First-principles data

Q: What does DFT-r2SCAN give for rhombohedral ordered Sr₃.₅Ca₀.₅PtO₆ (No. 155)?
A: The bulk/shear modulus ratio is 1.85, the longitudinal acoustic velocity is 5.41 km/s, the speed of sound (transverse waves) is 3.03 km/s, the mean sound velocity v_m is 3.38 km/s, the Debye temp. is 412 K and the minimal lattice thermal conductivity (k_min) is 1.1 W/(m K).

Task: estimate the DFT-r2SCAN result for tetragonal Fe1 Mn1 Sc1 Si2 (No. 119).
Answer: Sc 3d projected DOS at the Fermi level (states/eV per Sc atom) 0.53, Mn 3d projected DOS at the Fermi level (states/eV per Mn atom) 0.48, Fe 3d projected DOS at the Fermi level (states/eV per Fe atom) 0.55 and Si 3p projected DOS at the Fermi level (states/eV per Si atom) 0.15

Task: estimate the r2SCAN+rVV10 result for monoclinic ordered Rb₃AuBr₀.₅Cl₁.₅ (No. 12).
Answer: heat of formation -1.51 eV per atom

Q: What does DFT-r2SCAN give for Ca3Pt4Si2 (C2/m)?
A: The occupation n_5d per Pt atom is 9.2, the platinum 5d band centre (filled states only, Fermi level at zero) is -3.44 eV, the occupation n_3p per Si atom is 3.0 and the silicon 3p band centre (filled states only, Fermi level at zero) is -3.81 eV.

Q: What does DFT-r2SCAN give for tetragonal ordered Sr₀.₅Ca₀.₅Au (No. 123)?
A: The occupation n_5d per Au atom is 9.9 and the gold 5d band centre (filled states only, Fermi level at zero) is -4.71 eV.

Task: estimate the DFT-HSE06 result for NaCo2CrF8 (Cmmm).
Answer: theoretical min. direct gap 4.13 eV

Q: What does r2SCAN+rVV10 give for BaSr3Ni2 (C2/m)?
A: The total magnetic moment per atom is 0.02 μB per atom.

Q: What does DFT-HSE06 give for LaAuSnS (R-3m)?
A: The theoretical VBM–CBM gap is 0.00 eV.

Q: What does DFT-r2SCAN give for cubic Cs2 F6 Ru1 Tl1 (No. 225)?
A: The volume per atom is 20.0 A^3/atom.

Task: estimate the DFT-r2SCAN result for trigonal Ba1 Ga2 Mg1 Pt2 (No. 164).
Answer: reflectivity at 450 nm 41 %, reflectivity at 550 nm 59 %, reflectivity at 633 nm 60 % and reflectivity at 650 nm 62 %

Task: estimate the r2SCAN+rVV10 result for tetragonal ordered Rb₀.₅K₀.₅NaTe (No. 99).
Answer: occupation n_4p per Rb atom 6.0, barycentre of the filled part of the Rb 4p band referenced to the valence band edge E_v -10.84 eV, occupation n_3p per K atom 6.0, barycentre of the filled part of the K 3p band referenced to the valence band edge E_v -13.84 eV, occupation n_5s per Te atom 1.8 and barycentre of the filled part of the Te 5s band referenced to the valence band edge E_v -9.11 eV

Task: estimate the DFT-r2SCAN result for orthorhombic Co5 Ru1 Zr6 (No. 65).
Answer: Zr 4d projected DOS at the Fermi level (states/eV per Zr atom) 0.66, Co 3d projected DOS at the Fermi level (states/eV per Co atom) 0.22 and Ru 4d projected DOS at the Fermi level (states/eV per Ru atom) 0.19

Task: estimate the DFT-r2SCAN result for rhombohedral Ag1 Li4 Np3 Se8 (No. 166).
Answer: mean Bader basin volume V_Bader of Li 4.1 Å^3, mean Bader basin volume V_Bader of Ag 19.9 Å^3, mean Bader basin volume V_Bader of Np 20.6 Å^3 and mean Bader basin volume V_Bader of Se 34.5 Å^3

Q: What does DFT-r2SCAN give for YMgSi (Pnma)?
A: The Y atomic magnetic moment μ(Y) is 0.17 μB and the Si atomic magnetic moment μ(Si) is -0.03 μB.

Q: What does DFT-r2SCAN give for tetragonal Au1 P2 Y1 (No. 129)?
A: The resistivity × MFP, worst axis is 238 ×10⁻¹⁶ Ω m².

Q: What does DFT-r2SCAN give for HfTaW (Imma)?
A: The mean Bader basin volume V_Bader of Hf is 15.4 Å^3, the mean Bader basin volume V_Bader of Ta is 18.9 Å^3 and the mean Bader basin volume V_Bader of W is 22.5 Å^3.

Q: What does r2SCAN+rVV10 give for InSn2Te4 (I-42d)?
A: The CIE 1976 lightness is 69, the a* is 7, the CIELAB b* is -8 and the CIELAB chroma C* is 11.

Q: What does DFT-HSE06 give for orthorhombic Rb2 S4 Zn3 (No. 72)?
A: The theoretical VBM–CBM gap is 3.83 eV.

Task: estimate the DFT-r2SCAN result for orthorhombic Cu3 La2 Si1 (No. 69).
Answer: zz component of the Si electric-field-gradient tensor in its principal axis system -0.52 ×10²¹ V/m² and silicon electric field gradient (EFG) asymmetry parameter 0.14

Q: What does DFT-r2SCAN give for Zr4Rh (I4/m)?
A: The average Bader charge of Zr is 0.50 e and the average Bader charge of Rh is -1.98 e.

Q: What does r2SCAN+rVV10 give for C6H20CuN4O6 (P-1)?
A: The occupation n_2p per N atom is 4.1, the barycentre of the filled part of the N 2p band referenced to the valence band edge E_v is -6.11 eV, the occupation n_1s per H atom is 0.5, the barycentre of the filled part of the H 1s band referenced to the valence band edge E_v is -6.83 eV, the occupation n_3d per Cu atom is 9.3 and the barycentre of the filled part of the Cu 3d band referenced to the valence band edge E_v is -2.19 eV.

Q: What does DFT-r2SCAN give for rhombohedral Li₃VO₄·6H₂O (No. 146)?
A: The conduction-band effective mass is 19.00 m0.

Q: What does DFT-r2SCAN give for orthorhombic Ag1 Cu2 Mg6 (No. 71)?
A: The unscreened free-carrier plasma energy ħω_p is 5.10 eV, the smallest principal Drude plasma energy ħω_p is 4.77 eV, the energy of the lowest-lying plasmon is 10.66 eV, the negative of the ratio of the real to the imaginary part of the permittivity at 633 nm is 1.9, the opaque-surface solar absorptance α_sol is 16 % and the visible transmittance T_vis at a film thickness of 10 nm is 25 %.

Q: What does DFT-r2SCAN give for orthorhombic Al1 Sc3 Si2 (No. 71)?
A: The average Bader charge of Sc is 1.45 e, the average Bader charge of Al is 0.29 e and the average Bader charge of Si is -2.32 e.